an N dangling bond (backed by two Ga and one Al) with added F near the interface of Si3N4 on the polar faces of Al0.25Ga0.75N, 1.1 Å into the Al0.25Ga0.75N from interface 2, the N face, (000-1), of Al0.25Ga0.75N against Si3N4 by r²SCAN (remark: one site in one model; a lower structure may be missing; the passivant doesn't stay bonded at the defect; the defect moves or rebonds away from this site; a nearby site is lower; a lower state of another sort isn't counted; its depth differs with its charge; the same calculation in HSE06 missed its lab check) → thermodynamic charge transition level ε(0/-1) referenced to the Al0.25Ga0.75N valence band maximum 0.38 eV